We ran r²SCAN on Al2Au7Ag2 (space group Imm2, No. 44) and found that its NN Au–Al separation is 2.61 Å and its NN Ag–Au separation is 2.80 Å.
We ran r²SCAN on GaNb5P2 (space group I4/mcm, No. 140) and found that its NN Nb–P separation is 2.54 Å and its NN Nb–Ga separation is 2.78 Å.
When Ga2MnNa2O6 (space group C2/m, No. 12) is calculated with r2SCAN+U, the NN Mn–O separation is 1.91 Å, the NN Ga–O separation is 1.98 Å and the NN Na–O separation is 2.37 Å.
We ran r2SCAN+rVV10 on La4NBrCl4 (space group C2/m, No. 12) and found that its NN La–N separation is 2.50 Å, its NN La–Cl separation is 2.88 Å and its NN La–Br separation is 3.13 Å.
We ran r²SCAN on GaAgSr (space group P-6m2, No. 187) and found that its NN Ag–Ga separation is 2.67 Å and its NN Sr–Ag separation is 3.39 Å.
When ScLi2CsI6 (space group R-3, No. 148) is calculated with r2SCAN+rVV10, the NN Sc–I separation is 2.89 Å, the NN Li–I separation is 2.95 Å and the NN Cs–I separation is 3.81 Å.
When Ga3Rh2Ca (space group Cmcm, No. 63) is calculated with r²SCAN, the NN Rh–Ga separation is 2.45 Å and the NN Ca–Ga separation is 3.04 Å.
When Sn7Ni2La3 (space group Cmmm, No. 65) is calculated with r²SCAN, the NN Ni–Sn separation is 2.51 Å and the NN La–Sn separation is 3.28 Å.
When C9H11N3O2S (space group P-1, No. 2) is calculated with r2SCAN+rVV10, the NN H–O separation is 0.97 Å, the NN H–N separation is 1.01 Å, the NN C–H separation is 1.08 Å, the NN C–N separation is 1.29 Å, the NN C–O separation is 1.36 Å and the nearest-neighbour C–C distance is 1.39 Å.
When Ga6CoCa2 (space group P-3m1, No. 164) is calculated with r²SCAN, the NN Co–Ga separation is 2.48 Å and the NN Ca–Ga separation is 3.04 Å.
We ran r²SCAN on BeNbTaB (space group Amm2, No. 38) and found that its NN Be–B separation is 1.99 Å, its NN Ta–B separation is 2.44 Å and its NN Nb–Be separation is 2.45 Å.
When La2AsN (space group P4/nmm, No. 129) is calculated with r²SCAN, the NN La–N separation is 2.26 Å and the NN La–As separation is 3.26 Å.